MACE-MPA-0 (machine-learned potential) gives Ba2SnPbO6 in P4/mmm (remark: without LO-TO splitting) a highest Γ-point phonon frequency of 608 cm^-1.

DFT-PBEsol predicts that ordered Sn₀.₅Si₀.₅O₂ in Cmmm (uniaxial strain ε = +0.8% along [100]) has a lowest zone-centre optic mode frequency (negative when imaginary) of 139.7 cm^-1 and a mean high-frequency relative permittivity of 4.094.